Computed values

- Si3Ge (P-4m2) containing 1.5×10²¹ In atoms/cm³ in place of 12.5% of the Ge atoms, ordered alloy, neutral dopants in a periodic supercell, undoped r2SCAN lattice parameters, without SOC: r²SCAN (remark: the same calculation in HSE06 missed its lab check) optical effective mass of the undoped host at the same hole concentration in the rigid-band approximation 0.373 mₑ, unscreened free-carrier plasma energy from rigid emptying of the undoped host's valence bands to the same hole concentration 2.36 eV